Calculated properties

Within r²SCAN, Al3 Ni2 [I4/mmm] is found to have a D(E) averaged from about 0.4 eV below to about 0.4 eV above E_F of 0.257 states/eV per atom.